Simulation summary

Mg3Nb6O11 (P-3m1), V substituting for Mg (4-fold site), 1 in 6 by PBEsol => substitutional energy 2.56 eV
chalcopyrite CdGeP2 (I-42d), V substituting for Ge, 1 in 8 by r2SCAN => substitutional energy -0.10 eV
Ta2TiSi2C5 (P3m1), B substituting for C (next to 4 Si), 1 in 15 by MACE-MPA-0 (machine-learned potential) => substitutional energy 1.42 eV
As<sub>3</sub>Ca<sub>2</sub>Rh<sub>4</sub>Ti (P-4m2, #115), antimony incorporated on the arsenic sublattice (Sb<sub>As</sub>) (4-fold site), substitution level 1/9 by r2SCAN+rVV10 => substitutional energy 0.39 eV
Ta<sub>2</sub>TiW<sub>3</sub> (P4/mmm, #123), hafnium incorporated on the tantalum sublattice (Hf<sub>Ta</sub>), substitution level 1/8 by MS-PBEl (remark: doubtful: it includes the strain energy of another functional's geometry) => substitutional energy 0.68 eV
chalcopyrite AgGaS<sub>2</sub>, mercury incorporated on the silver sublattice (Hg<sub>Ag</sub>), substitution level 1/8 by SevenNet-l3i5 (machine-learned potential) => substitutional energy 0.44 eV
Cu<sub>6</sub>O<sub>8</sub>Zn (I4/mmm, #139), selenium incorporated on the oxygen sublattice (Se<sub>O</sub>), substitution level 1/16 by HSE06 => substitutional energy 2.21 eV
GaAlS3 (R32), Sb substituting for S (site 1 of 2), 1 in 24 by AM05 (remark: doubtful: it includes the strain energy of another functional's geometry) => substitutional energy 2.98 eV
ordered CoAs<sub>0.25</sub>Sb<sub>0.75</sub> (Pmm2, #25), bismuth incorporated on the arsenic sublattice (Bi<sub>As</sub>), substitution level 1/4 by LDA (remark: doubtful: it includes the strain energy of another functional's geometry) => substitutional energy 0.87 eV
GdO<sub>4</sub>V (I4<sub>1</sub>/amd, #141), yttrium incorporated on the gadolinium sublattice (Y<sub>Gd</sub>), substitution level 1/6 by PBEsol => substitutional energy -0.17 eV
Ca2ScSbO6 (P21/c), Bi substituting for Sb, 1 in 4 by LDA (remark: doubtful: it includes the strain energy of another functional's geometry) => substitutional energy 2.95 eV
CuO<sub>4</sub>RhZn (Imma, #74), gold incorporated on the zinc sublattice (Au<sub>Zn</sub>), substitution level 1/4 by MACE-MPA-0 (machine-learned potential) => substitutional energy 3.54 eV